Simulation summary

- amorphous InGaZnO_x (In/Ga/Zn molar ratio 2/2/1), Ga atom (bonded to 4 O at 1.85 to 1.88 Å), quenched structure 2, no defects: LAK on r²SCAN geometries (remark: such values missed their lab check; a learned potential made the glass) quadrupole coupling C_Q of ⁷¹Ga 15.4 MHz
- a-Ga₂O₃, Ga atom (bonded to 4 O; 2.39 Å from the defect) at an O vacancy holding two H (charge +2; as one H on metal and a hydroxyl; the missing O was bonded to 3 Ga; nearest metals Ga at 1.8 Å, Ga at 1.8 Å, Ga at 2.6 Å, Ga at 3.1 Å and Ga at 3.5 Å): r²SCAN (remark: such values missed their lab check; a learned potential made the glass) quadrupole coupling C_Q of ⁷¹Ga -19.5 MHz, field-gradient asymmetry η 0.70
- amorphous InGaZnO_x (In/Ga/Zn molar ratio 3/1/1), Ga atom (bonded to 4 O at 1.80 to 1.91 Å), quenched structure 1, no defects: r²SCAN (remark: such values missed their lab check; a learned potential made the glass) quadrupole coupling C_Q of ⁷¹Ga 19.0 MHz, field-gradient asymmetry η 0.55
- low-density amorphous InGaZnO₄ (4.75 g/cm³), Ga atom (bonded to 4 O; 2.41 Å from the defect) at interstitial H (charge -1; as a hydroxyl; nearest metals Ga at 2.4 Å, Zn at 2.5 Å, In at 2.5 Å, Zn at 3.0 Å and In at 3.0 Å): HSE06 on r²SCAN geometries (remark: such values missed their lab check; a learned potential made the glass; it may ionize in a larger cell; metals trap two of the electrons, and in HSE06 such forms are almost never as stable as charge +1; the sign means little, as η is near 1) quadrupole coupling C_Q of ⁷¹Ga -25.2 MHz
- amorphous InGaZnO_x (In/Ga/Zn molar ratio 1/2/1), Ga atom (bonded to 4 O; 3.56 Å from the defect) at interstitial H (charge -1; as a hydroxyl; nearest metals Ga at 2.5 Å, Ga at 2.6 Å, Ga at 2.9 Å, Ga at 3.0 Å and Zn at 3.2 Å): r²SCAN (remark: such values missed their lab check; a learned potential made the glass; metals trap two of the electrons, and in HSE06 such forms are almost never as stable as charge +1) quadrupole coupling C_Q of ⁷¹Ga 14.3 MHz, field-gradient asymmetry η 0.56
- amorphous In-Ga-Zn oxide (In:Ga:Zn = 5:1:6), Ga atom (neighbours O at 1.84, 1.85 and 1.87 Å; H at 1.64 Å; nearest metal Zn at 3.01 Å; 1.64 Å from the defect) at an O vacancy holding two H (charge +2; as one H on metal and a hydroxyl; the missing O was bonded to 1 In, 1 Ga and 1 Zn; nearest metals Zn at 1.7 Å, Ga at 2.0 Å, In at 2.8 Å, Zn at 3.3 Å and Zn at 3.3 Å): LAK on r²SCAN geometries (remark: such values missed their lab check; a learned potential made the glass) quadrupole coupling C_Q of ⁷¹Ga -15.2 MHz, field-gradient asymmetry η 0.33
- amorphous InGaZnO_x (In/Ga/Zn molar ratio 3/1/2), Ga atom (bonded to 4 O and 1 H; to 4 O without the defect; 1.88 Å from the defect) at interstitial H (charge -1; as H on metal; nearest metals In at 1.7 Å, Ga at 1.9 Å, Zn at 2.9 Å, Ga at 3.0 Å and Ga at 3.2 Å): HSE06 on r²SCAN geometries (remark: such values missed their lab check; a learned potential made the glass; usually not the lowest form at this charge) quadrupole coupling C_Q of ⁷¹Ga 22.5 MHz
- amorphous InGaZnO_x (In/Ga/Zn molar ratio 1/4/1), Ga atom (bonded to 4 O; 3.80 Å from the defect) at an O vacancy (charge 0; the missing O was bonded to 1 In and 1 Ga; nearest metals Ga at 1.6 Å, In at 1.7 Å, Ga at 2.8 Å, Zn at 3.0 Å and Ga at 3.7 Å): r²SCAN (remark: such values missed their lab check; a learned potential made the glass) quadrupole coupling C_Q of ⁷¹Ga 15.2 MHz, field-gradient asymmetry η 0.83
- amorphous InGaZnO_x (In/Ga/Zn molar ratio 1/3/2), Ga atom (bonded to 4 O at 1.85 to 1.88 Å) (the higher in coupling of 2 such), quenched structure 7, no defects: LAK on r²SCAN geometries (remark: such values missed their lab check; a learned potential made the glass) quadrupole coupling C_Q of ⁷¹Ga 15.8 MHz
- amorphous InGaZnO_x (In/Ga/Zn molar ratio 1/1/4), Ga atom (bonded to 4 O; 3.34 Å from the defect) at interstitial H (charge -1; as H on metal; nearest metals Ga at 1.6 Å, Zn at 2.6 Å, Zn at 2.9 Å, Zn at 3.0 Å and Zn at 3.0 Å): r²SCAN (remark: such values missed their lab check; a learned potential made the glass; usually not the lowest form at this charge) quadrupole coupling C_Q of ⁷¹Ga -8.8 MHz, field-gradient asymmetry η 0.68
- amorphous InGaZnO_x (In/Ga/Zn molar ratio 2/3/1), Ga atom (bonded to 4 O at 1.81 to 1.87 Å), quenched structure 1, no defects: LAK on r²SCAN geometries (remark: such values missed their lab check; a learned potential made the glass) quadrupole coupling C_Q of ⁷¹Ga 18.5 MHz
- amorphous InGaZnO_x (In/Ga/Zn molar ratio 2/1/1), Ga atom (bonded to 4 O; 3.77 Å from the defect) at interstitial H (charge -1; as a hydroxyl; nearest metals Zn at 2.5 Å, Zn at 2.6 Å, In at 2.6 Å, In at 2.8 Å and Ga at 2.8 Å): HSE06 on r²SCAN geometries (remark: such values missed their lab check; a learned potential made the glass; metals trap two of the electrons, and in HSE06 such forms are almost never as stable as charge +1; includes a lasting rearrangement of the glass) quadrupole coupling C_Q of ⁷¹Ga 11.9 MHz
- amorphous In-Ga-O with In:Ga = 1:1, Ga atom (bonded to 4 O; 2.82 Å from the defect) at interstitial H (charge -1; as a hydroxyl; nearest metals Ga at 2.5 Å, In at 2.7 Å, Ga at 2.8 Å, In at 3.1 Å and Ga at 3.3 Å): r²SCAN (remark: such values missed their lab check; a learned potential made the glass; it may ionize in a larger cell; metals trap two of the electrons, and in HSE06 such forms are almost never as stable as charge +1; includes a lasting rearrangement of the glass) quadrupole coupling C_Q of ⁷¹Ga -9.1 MHz, field-gradient asymmetry η 0.59
- amorphous InGaZnO_x (In/Ga/Zn molar ratio 5/1/3), Ga atom (bonded to 4 O; 3.53 Å from the defect) at an O vacancy (charge 0; the missing O was bonded to 2 In, 1 Ga and 1 Zn; nearest metals Ga at 1.7 Å, Zn at 1.7 Å, In at 2.5 Å, In at 3.0 Å and Ga at 3.5 Å): r²SCAN (remark: such values missed their lab check; a learned potential made the glass) quadrupole coupling C_Q of ⁷¹Ga -19.6 MHz, field-gradient asymmetry η 0.60
- amorphous InGaZnO_x (In/Ga/Zn molar ratio 4/2/3), Ga atom (bonded to 5 O at 1.86 to 2.07 Å), quenched structure 2, no defects: HSE06 on r²SCAN geometries (remark: such values missed their lab check; a learned potential made the glass) quadrupole coupling C_Q of ⁷¹Ga -11.3 MHz
- amorphous Ga-Zn oxide (Ga:Zn = 5:1), Ga atom (bonded to 4 O; 3.28 Å from the defect) at an O vacancy (charge 0; the missing O was bonded to 3 Ga; nearest metals Ga at 1.6 Å, Ga at 1.6 Å, Ga at 2.3 Å, Ga at 3.3 Å and Ga at 3.7 Å): HSE06 on r²SCAN geometries (remark: such values missed their lab check; a learned potential made the glass) quadrupole coupling C_Q of ⁷¹Ga 22.8 MHz
- amorphous In-Ga-O with In:Ga = 1:5, Ga atom (bonded to 5 O; 3.15 Å from the defect) at an O vacancy holding two H (charge 0; as two H on metals; the missing O was bonded to 1 In and 3 Ga; nearest metals Ga at 2.1 Å, Ga at 2.1 Å, In at 2.3 Å, Ga at 2.8 Å and In at 3.5 Å): r²SCAN (remark: such values missed their lab check; a learned potential made the glass) quadrupole coupling C_Q of ⁷¹Ga 11.2 MHz, field-gradient asymmetry η 0.72
- amorphous Ga-Zn oxide (Ga:Zn = 1:1), Ga atom (bonded to 5 O; 2.95 Å from the defect) at an O vacancy holding one H (charge -1; as H on metal; the missing O was bonded to 2 Ga and 2 Zn; nearest metals Ga at 1.3 Å, Zn at 1.8 Å, Zn at 2.1 Å, Zn at 3.2 Å and Zn at 3.4 Å): HSE06 on r²SCAN geometries (remark: such values missed their lab check; a learned potential made the glass; metals trap two of the electrons, and in HSE06 such forms are almost never as stable as charge +1) quadrupole coupling C_Q of ⁷¹Ga 21.8 MHz